Computed values

SnSb3 (R-3m) by DFT (LDA) => density of states N(E) averaged over approximately E$_{F}$ ± 0.2 eV 0.321 states/eV per atom
Ti$_{4}$FeRh (#123), [110] axis strained by -1.5%, remaining dimensions unchanged by DFT (r2SCAN) => density of states N(E) averaged over approximately E$_{F}$ ± 0.2 eV 0.735 states/eV per atom, strain-induced change in total energy 3.489 meV/atom, axial stress under uniaxial loading (tensile positive) -4.133 GPa
U$_{2}$Fe$_{2}$Ga (#127) by DFT (r2SCAN) => density of states N(E) averaged over approximately E$_{F}$ ± 0.2 eV 1.093 states/eV per atom
CsCl-type FeSi, +1% equibiaxial strain in (111) by DFT (LDA) (remark: doubtful: the k-mesh, or the interpolation on it, may be too coarse) => density of states N(E) averaged over approximately E$_{F}$ ± 0.2 eV 0.345 states/eV per atom, mean magnitude of the group velocity on the Fermi surface 1.678 10⁵ m/s